When Ti at the Ta position in tetragonal Ta₂Nb₂Ru (space group I4/mmm, tetragonal) (1/10 substitution) is calculated with rev-vdW-DF2 (remark: doubtful: it includes the strain energy of another functional's geometry), the ΔE_sub is -0.27 eV.

When a neutral vacancy on the Ti sublattice (site 1 of 2) in monoclinic Ti₆C₅F (space group C2/m, monoclinic) (simulation box of 36 atoms) is calculated with DFT (LDA), the density of states within about 0.4 eV of the Fermi energy is 0.272 states/eV per atom.

We ran rev-vdW-DF2 on a neutral vacancy on the Zr sublattice (site 1 of 2) in monoclinic HfZr₂TaSe₈ (space group P2/m, monoclinic) (24-atom supercell, referenced to the pure elements) (remark: doubtful: two programs disagree under rev-vdW-DF2) and found that its E_form is 6.56 eV.

When orthorhombic Cu₂InSn(001) (space group Pmmn, orthorhombic) (film thickness 7.1 Å) is calculated with DFT-r2SCAN (remark: doubtful), the WF is 3.94 eV.

When hexagonal La₃Pt₂NiSn₃ (space group P6̄2m, hexagonal) is calculated with HSEsol, the calculated band gap is 0.00 eV.

We ran DFT (LDA) on H at the O position (site 3 of 4) in monoclinic monocalcium aluminate (space group P2₁/m, monoclinic) (1/16 substitution) and found that its net spin magnetic moment per cell is 1 μ_B and its max. atomic spin moment ms is 0.182 μ_B.

When tetragonal LuCuAs₂(100) (space group P4/nmm, tetragonal) (film thickness 7.6 Å) is calculated with DFT-PBEsol, the surface energy per unit area is 1.33 J/m^2.

We ran PET-OMAD-S (machine-learned potential) on monoclinic Ta₂NbVO₁₀ (space group Pm, monoclinic) and found that its mean atomic volume is 16.9 Å^3/atom.